cleavage of Ta(CH₃)₃Cl₂* into Ta(CH₃)₃Cl* + Cl* on a TaSi₂(101̄2) slab terminated by Si and pre-covered by 6.5 CH₃ per nm², A = 1.53 nm²; rev-vdW-DF2 (remark: the saddle has no imaginary mode on a rigid slab; the surface itself rearranges; the layer rearranges into a higher form than its reference, and a lower one may exist); stretched Ta-Cl bond length in the TS geometry (bond breaking) 3.50 Å; net Bader charge on the adsorbate in the activated complex -1.45 e; zero-point energy correction to the forward activation energy 0.09 eV
TaCl* → Ta* + Cl* elementary step on the (110) facet of Al₃Ta (Al termination, 8.6 C/nm² precoverage), A = 1.4 nm²; rev-vdW-DF2 (remark: the layer has a lower arrangement that the search missed; the saddle has no imaginary mode on a rigid slab; the surface itself rearranges; may include a further rebuilding of the surface); stretched Ta-Cl bond length in the TS geometry (bond breaking) 3.14 Å; zero-point energy correction to the forward activation energy -0.01 eV